Simulation summary

MS1 run on monoclinic HfNbCoSi2 (C2/m) finished: electronic density of states near the Fermi level (within about 0.4 eV) = 0.535 states/eV per atom
DFT-LDA run on rhombohedral Pt3GaO8 (R-3m), neutral gallium interstitial, 24-atom cell finished: electronic density of states near the Fermi level (within about 0.4 eV) = 0.342 states/eV per atom
r2SCAN meta-GGA run on monoclinic CaCoGa4 (P21/m) finished: electronic density of states near the Fermi level (within about 0.4 eV) = 0.496 states/eV per atom
SG4 run on orthorhombic LaCu2SnSb (Cmme), palladium-on-copper substitution (5-fold site), 1 in 12 finished: electronic density of states near the Fermi level (within about 0.4 eV) = 0.252 states/eV per atom
SOGGA run on monoclinic Sc3BiSbTe (C2) finished: electronic density of states near the Fermi level (within about 0.4 eV) = 0.472 states/eV per atom
HSE06 hybrid DFT run on monoclinic Mg7AgSi4 (Cm), middle pair finished: electronic density of states near the Fermi level (within about 0.4 eV) = 0.236 states/eV per atom
PBEsol+SOC run on MgInVO4 (Imma) finished: electronic density of states near the Fermi level (within about 0.4 eV) = 0.417 states/eV per atom, maximum atom-resolved spin moment = 1.821 μ_B, max. abs. orbital moment on a single atom = 0.067 μ_B
DFT (PBEsol) run on orthorhombic Ir4Mg3Si (Fmmm) finished: electronic density of states near the Fermi level (within about 0.4 eV) = 0.413 states/eV per atom
HSE06 hybrid DFT run on Rb2PdAgF6 (I4/mmm), Ba substituting for Rb, 1 in 6 (remark: doubtful: a missing or small moment may come from starting with too little spin, or none) finished: electronic density of states near the Fermi level (within about 0.4 eV) = 0.163 states/eV per atom
r2SCAN-L run on L12 Pt3Al finished: electronic density of states near the Fermi level (within about 0.4 eV) = 0.619 states/eV per atom
r2SCAN+D3(BJ) run on trigonal Hf2TiV2Se10 (P-3m1) finished: electronic density of states near the Fermi level (within about 0.4 eV) = 0.383 states/eV per atom, spin polarization near E_F = 60.83 %, maximum atom-resolved spin moment = 1.513 μ_B
HSE06 hybrid DFT run on Cu3AlTe4 (I-42m), neutral Al vacancy, 32-atom cell finished: electronic density of states near the Fermi level (within about 0.4 eV) = 0.542 states/eV per atom
DFT (PBEsol) run on tetragonal La2AgCu3Al4 (P-4m2), gold-on-silver substitution, 1 in 4 finished: electronic density of states near the Fermi level (within about 0.4 eV) = 0.651 states/eV per atom
DFT (PBEsol) run on HfCoSi (Pnma), Bi substituting for Co, 1 in 8 finished: electronic density of states near the Fermi level (within about 0.4 eV) = 0.609 states/eV per atom
HISS run on tetragonal Ca2Pt2Pd2P3 (I-4m2), neutral calcium-on-platinum antisite, 36-atom cell finished: electronic density of states near the Fermi level (within about 0.4 eV) = 0.227 states/eV per atom
vdW-DF2 run on tetragonal Y4Rh3Au (P4/mmm), neutral vacant gold site, 32-atom cell finished: electronic density of states near the Fermi level (within about 0.4 eV) = 0.608 states/eV per atom
r2SCAN meta-GGA run on monoclinic ordered ScP0.25As0.25Sb0.5 (P2/m), tellurium-on-arsenic substitution, 1 in 4 finished: electronic density of states near the Fermi level (within about 0.4 eV) = 0.208 states/eV per atom
DFT (PBEsol) run on tetragonal SrMgPt2Zn (I-4m2), yttrium-on-strontium substitution, 1 in 5 finished: electronic density of states near the Fermi level (within about 0.4 eV) = 0.380 states/eV per atom
r2SCAN meta-GGA run on Ti4MoAl3 (P4/mmm), Ge substituting for Al (site 2 of 3), 1 in 12 finished: electronic density of states near the Fermi level (within about 0.4 eV) = 0.724 states/eV per atom
r2SCAN meta-GGA run on hexagonal Fe5Si3 (P63/mcm), lithium-on-iron substitution (15-fold site), 1 in 20 finished: electronic density of states near the Fermi level (within about 0.4 eV) = 0.633 states/eV per atom, spin polarization near E_F = -57.13 %, net spin magnetisation per cell = 35.04 μ_B, maximum atom-resolved spin moment = 2.380 μ_B
HSE06+D3(BJ) run on 2H-TaS2 (P63/mmc) finished: electronic density of states near the Fermi level (within about 0.4 eV) = 0.525 states/eV per atom
DFT-LDA run on Fe3Ni20B6 (Fm-3m) finished: electronic density of states near the Fermi level (within about 0.4 eV) = 0.777 states/eV per atom, spin polarization near E_F = -24.33 %, maximum atom-resolved spin moment = 2.988 μ_B
DFT (PBEsol) run on VMn2Al5 (I4/mmm), neutral V vacancy, 32-atom cell finished: electronic density of states near the Fermi level (within about 0.4 eV) = 0.495 states/eV per atom, spin polarization near E_F = -21.19 %, net spin magnetisation per cell = 17.16 μ_B, maximum atom-resolved spin moment = 2.252 μ_B
r2SCAN+D3(BJ)+SOC run on tetragonal Pt5ZnAs (P4/mmm), neutral boron interstitial, 28-atom cell finished: electronic density of states near the Fermi level (within about 0.4 eV) = 0.268 states/eV per atom
rev-vdW-DF2 run on hexagonal Mg14NbCu (P-6m2), neutral vacant magnesium site (next to 2 Cu and 10 Mg), 48-atom cell finished: electronic density of states near the Fermi level (within about 0.4 eV) = 0.411 states/eV per atom
WC run on orthorhombic V3Al (Cmmm), neutral vacant vanadium site (next to 4 Al and 10 V), 36-atom cell finished: electronic density of states near the Fermi level (within about 0.4 eV) = 1.162 states/eV per atom
HSE06 hybrid DFT run on rhombohedral SrNiCu2 (R3m) finished: electronic density of states near the Fermi level (within about 0.4 eV) = 0.352 states/eV per atom
DFT-LDA run on tetragonal ordered TiTa0.5Nb0.5Co6 (P4/mmm) finished: electronic density of states near the Fermi level (within about 0.4 eV) = 1.270 states/eV per atom
HSE06 hybrid DFT run on Pd3Ge (I4/mcm), neutral Pd vacancy (12-fold site), 32-atom cell finished: electronic density of states near the Fermi level (within about 0.4 eV) = 0.213 states/eV per atom
v2-sregTM run on Zr2Cr3Si (P63/mmc) finished: electronic density of states near the Fermi level (within about 0.4 eV) = 0.914 states/eV per atom
r2SCAN+D3(BJ) run on triclinic WSe6ICl6 (P-1) finished: electronic density of states near the Fermi level (within about 0.4 eV) = 0.547 states/eV per atom
r2SCAN meta-GGA run on rhombohedral Ca2RuZn3 (R-3m), zirconium-on-calcium substitution, 1 in 8 finished: electronic density of states near the Fermi level (within about 0.4 eV) = 0.510 states/eV per atom